Calculated properties

When CuAlSiTe4 in I-4 (-2% biaxial strain in the (001) plane) is calculated with WC, the calculated smallest valence-to-conduction band gap at the same k-point is 1.409 eV.
When AgPd2Sn4 in R-3m is calculated with HSE06 (remark: doubtful: it includes the strain energy of another functional's geometry), the enthalpy of formation is -0.36 eV per atom.